We ran PBE0-D3(BJ) on gaseous [La(OEt)3]2 and found that its shortest La-O distance, centre to ligand is 2.153 Å, its d_max(La-O), center to ligand is 2.426 Å, its intrinsic atomic orbital charge on the central La is 1.26 e, its QTAIM atomic charge q(La) at the central atom is 2.20 e and its through-space distance between the two central atoms is 3.836 Å.